crystal & system & method & result \\
\hline
second transition state in the aqueous cleavage of the Si-P bond of SiF3-PH2 (a cluster model of phosphorus-doped silicon) by F⁻ & 3 further explicit waters, etchant at 1 mol/L, associative path; at this point: Si-O forms & B3LYP-D4/C-PCM & length of the Si–P bond to the leaving group 2.295 Å; magnitude of the imaginary vibrational frequency 74 cm^-1; d(Si–O) of the forming bond 2.787 Å; angle θ between the incipient bond and the bond to the leaving group (LG) 78 deg \\
third transition state in the aqueous cleavage of the Si-P bond of Si(OH)3-PH2 (a cluster model of phosphorus-doped silicon) by water & 3 further explicit waters, in pure water, associative path; at this point: H transfer & B3LYP-D4/C-PCM & length of the Si–P bond to the leaving group 3.933 Å; magnitude of the imaginary vibrational frequency 134 cm^-1 \\